{"compound": "tetragonal MgPd8(100)", "space_group": "I4/mmm", "system": "12.4 Å film", "method": "EAM (force field)", "surface energy per unit area [J m⁻²]": 1.7}
{"compound": "monoclinic MnNi3Ga(110)", "space_group": "C2/c", "system": "7.8 Å film", "method": "HSE06 hybrid DFT", "computed band gap [eV]": 0.0}